DFT results

compound	case	theory	remark	result
interstitial O near the interface of SiO2 on the polar faces of 4H-SiC	0.6 Å into the amorphous SiO2 from interface 2, the C face, (000-1), of 4H-SiC against SiO2, bonded to 1 C + 2 Si at charge +2, bonded to 2 Si at charge -2	HISS	one site in one model; its depth differs with its charge; the same calculation in HSE06 missed its lab check	effective correlation energy U for defect charge q = +1 -1.75 eV
N vacancy near the interface of SiO2 on the polar faces of GaN	0.7 Å deep in GaN from interface 2, the N-polar (000-1) face of GaN in contact with SiO2, coordinated by 3 Ga and 1 Si	HISS	one site in one model; the defect moves or rebonds away from this site; the same calculation in HSE06 missed its lab check	effective correlation energy U for defect charge q = +1 4.34 eV; effective correlation energy U for defect charge q = 0 -1.55 eV
interstitial H near the interface of pseudomorphic Si on Si0.75Ge0.25(001)	in Si0.75Ge0.25, 2.7 Å from interface 1, bonds to 2 Si in charge state +1, to 1 Si in charge state -1	DFT (r2SCAN)	one site in one model; the same calculation in HSE06 missed its lab check	effective correlation energy U for defect charge q = 0 -0.12 eV